Computed values

r2SCAN+rVV10 predicts that Be3As2 [Ia-3, no. 206] has a volume per atom of 15 Å3/atom.
TASK predicts that zinc-blende Ge0.5Si0.5 [F-43m, no. 216] has a calculated energy difference ΔEg between the smallest direct and fundamental band gaps in TASK of 1.69 eV.
the study of a defect (r2SCAN, against HSE06's band edges) predicts that Ir_Ge in pyrite-type GeN2 [Pa-3, no. 205] has a formation energy of the defect with the Fermi level at mid-gap, under growth conditions that favour it of 0.05 eV.
r²SCAN gives ordered Mg0.75Zn0.25Se [Pmn2_1, no. 31] an elastic shear modulus of 19 GPa and a modulus of elasticity of 52 GPa.
r2SCAN+rVV10 predicts that D03 LaMg3 (spin-restricted) has an E_form of -0.1 eV/atom. Measurements on LaMg3 (Fm-3m) find a formation enthalpy of -12.9 kcal/mol (298 K).
the study of doping limits (r2SCAN, against HSE06's band edges) predicts that Zn2SnO4 [P4_122, no. 91] has a p-type pinning energy relative to the VBM of 1.63 eV and an EC − EF at the n-type doping limit of -0.682 eV.
r²SCAN predicts that Zr4Cu2N [Fd-3m, no. 227] has an incompressibility of 147 GPa.
r²SCAN predicts that CaLa7Ta8O8N16(11-1) surface [P1, no. 1] has an E_surf of 1.6 J m-2.